Crystal	System	Theory	Remark	Result
m-hafnia	H_i–Sr_Hf pair, most stable geometry for each charge state	DD-r2SCAN	the pair may not be bound; not checked against measurements	lowest principal value of the defect elastic dipole, q = -3, Fermi energy at the valence-band maximum (expansion positive) 18.4 eV; second-largest principal value of the elastic dipole tensor P_ij at q = -3 with the Fermi level at the valence band edge (positive sign for expansion) 20.6 eV; largest principal value of the elastic dipole tensor in charge state -3 with the Fermi level at the VBM (positive for lattice expansion) 32.1 eV
4H-silicon carbide	O_C–Mg_Si pair, most stable geometry for each charge state	DD-r2SCAN	not checked against measurements	lowest principal value of the defect elastic dipole, q = +1, Fermi energy at the valence-band maximum (expansion positive) 2.0 eV; second-largest principal value of the elastic dipole tensor P_ij at q = +1 with the Fermi level at the valence band edge (positive sign for expansion) 4.7 eV; largest principal value of the elastic dipole tensor in charge state +1 with the Fermi level at the VBM (positive for lattice expansion) 11.4 eV
gallium(III) nitride	Fe_Ga–Ca_Ga pair, most stable geometry for each charge state	DFT-HSE06	not checked against measurements	lowest principal value of the defect elastic dipole, q = -1, Fermi energy at the valence-band maximum (expansion positive) 13.1 eV; second-largest principal value of the elastic dipole tensor P_ij at q = -1 with the Fermi level at the valence band edge (positive sign for expansion) 15.5 eV; largest principal value of the elastic dipole tensor in charge state -1 with the Fermi level at the VBM (positive for lattice expansion) 15.9 eV